formula & symmetry & functional & result \\
\hline
LaPtZnGa2 & No. 44 & DFT (r2SCAN) & interband part of Im ε(ω) at a photon energy of 3 eV 11; interband part of Im ε(ω) at a photon energy of 5 eV 8.2 \\
Mn6CN2 & No. 162 & DFT (r2SCAN) & minimum manganese–carbon bond distance d_min 2.02 Å; minimum manganese–nitrogen bond distance d_min 2.02 Å \\
YVF7 & No. 14 & r²SCAN+U & C44 68.0 GPa; C55 42.6 GPa; C66 42.5 GPa; C15 12.0 GPa; C25 -22.6 GPa; C35 -10.7 GPa \\
La2MnCuAs2O2 & No. 115 & r²SCAN with spin–orbit coupling & magnetocrystalline anisotropy energy per unit volume -0.15 MJ/m³; magnetic anisotropy ΔE -0.14 meV per magnetic atom; spin contribution to the magnetization 0.31 T \\